Computed values

SiH3OCH3 adsorbed on the Si-terminated HfSi(210) surface (b < c < a) / rev-vdW-DF2 / closest O(ads)–Hf(surf) contact: 2.12 Å / closest Si(ads)–Hf(surf) contact: 2.78 Å / closest H(ads)–Hf(surf) contact: 1.96 Å / C–H bond distance in the adsorbate: 1.10 Å / C–O bond distance in the adsorbate: 1.44 Å / O–Si bond distance in the adsorbate: 1.81 Å